DFT results

gaseous SnMe3(SiCl3), name: trimethyl(trichlorosilyl)tin by ωB97M-V//ωB97X-D3(BJ) → Cl 3p share of the orbital emptied by vertical ionization 34 %, Sn 5p share of the orbital emptied by vertical ionization 23 %, Si 3p share of the orbital emptied by vertical ionization 14 %, C 2p share of the orbital emptied by vertical ionization 13 %, Si 3s share of the orbital emptied by vertical ionization 7 %, share of the orbital emptied by vertical ionization that lies outside the free atoms' occupied shells 5 %
gaseous GaCl3(NCMe), name: (acetonitrile)trichlorogallium by ωB97M-V//ωB97X-D3(BJ) → Cl 3p share of the orbital emptied by vertical ionization 100 %, root-mean-square radius of the orbital emptied by vertical ionization 2.4 Å
gaseous GeCl2(OH)2, name: dichlorodihydroxygermane by ωB97M-V//ωB97X-D3(BJ) → Cl 3p share of the orbital emptied by vertical ionization 93 %, O 2p share of the orbital emptied by vertical ionization 7 %, root-mean-square radius of the orbital emptied by vertical ionization 2.1 Å
gaseous BCl2(dmp), name: dichloro(3-dimethylaminopropyl)borane by ωB97M-V//ωB97X-D3(BJ) → Cl 3p share of the orbital emptied by vertical ionization 54 %, C 2p share of the orbital emptied by vertical ionization 31 %, root-mean-square radius of the orbital emptied by vertical ionization 2.0 Å
gaseous ZrCl(OH)3, name: chlorotrihydroxozirconium by ωB97M-V//ωB97X-D3(BJ) → Cl 3p share of the orbital emptied by vertical ionization 80 %, O 2p share of the orbital emptied by vertical ionization 18 %, root-mean-square radius of the orbital emptied by vertical ionization 1.7 Å
gaseous SiHMeCl2, name: dichloro(methyl)silane by ωB97M-V//ωB97X-D3(BJ) → Cl 3p share of the orbital emptied by vertical ionization 53 %, C 2p share of the orbital emptied by vertical ionization 22 %, H 1s share of the orbital emptied by vertical ionization 18 %, root-mean-square radius of the orbital emptied by vertical ionization 2.1 Å
gaseous IrF2Cl2, name: dichlorodifluoroiridium by ωB97M-V//ωB97X-D3(BJ) (remark: spin-contaminated) → Cl 3p share of the orbital emptied by vertical ionization 76 %, Ir 5d share of the orbital emptied by vertical ionization 24 %, root-mean-square radius of the orbital emptied by vertical ionization 1.7 Å
gaseous WCl5(OEt), name: pentachloro(ethoxo)tungsten by ωB97M-V//ωB97X-D3(BJ) → Cl 3p share of the orbital emptied by vertical ionization 99 %, root-mean-square radius of the orbital emptied by vertical ionization 2.1 Å
gaseous Ta(CF3)Cl4, name: tetrachloro(trifluoromethyl)tantalum by ωB97M-V//ωB97X-D3(BJ) → Cl 3p share of the orbital emptied by vertical ionization 37 %, F 2p share of the orbital emptied by vertical ionization 24 %, C 2p share of the orbital emptied by vertical ionization 16 %, Ta 5d share of the orbital emptied by vertical ionization 11 %, C 2s share of the orbital emptied by vertical ionization 8 %, root-mean-square radius of the orbital emptied by vertical ionization 2.1 Å
gaseous SiHMe2Cl, name: chlorodimethylsilane by ωB97M-V//ωB97X-D3(BJ) → Cl 3p share of the orbital emptied by vertical ionization 44 %, C 2p share of the orbital emptied by vertical ionization 42 %, Si 3p share of the orbital emptied by vertical ionization 5 %, H 1s share of the orbital emptied by vertical ionization 4 %, root-mean-square radius of the orbital emptied by vertical ionization 2.0 Å
gaseous SbF2Cl, name: chlorodifluoroantimony by ωB97M-V//ωB97X-D3(BJ) → Cl 3p share of the orbital emptied by vertical ionization 38 %, Sb 5s share of the orbital emptied by vertical ionization 23 %, Sb 5p share of the orbital emptied by vertical ionization 19 %, F 2p share of the orbital emptied by vertical ionization 18 %, root-mean-square radius of the orbital emptied by vertical ionization 1.9 Å
gaseous HfCl4(thf), name: tetrachloro(tetrahydrofuran)hafnium by ωB97M-V//ωB97X-D3(BJ) → Cl 3p share of the orbital emptied by vertical ionization 98 %, root-mean-square radius of the orbital emptied by vertical ionization 2.2 Å